Simulation summary

Pt2Pu in Fd-3m by GGA-PBEsol -> elastic constant C44 98.64 GPa, largest spin moment on one atom 4.958 μB, Poisson's ratio (Hill average) 0.298, longitudinal speed of sound in a polycrystal 3.975 km/s, transverse speed of sound in a polycrystal 2.130 km/s, elastic Debye temperature 268.8 K
FePdTi2 in P4/mmm by MACE-MPA-0 (machine-learned potential) (remark: without LO-TO splitting) -> highest zone-center phonon frequency 252 cm-1
CoIrRu4Si2 in P-4m2 by r2SCAN meta-GGA (remark: doubtful) -> orbital moment of the most magnetic element 0.067 μB
CdCu7 in Fm-3m by r²SCAN+SOC -> formation energy 0.07 eV/atom